Computed values

Calculations on YSc2Al (P4mm) with HSE03 yield an electronic DOS in a window of about ±0.4 eV centered on the Fermi energy of 0.998 states/eV per atom.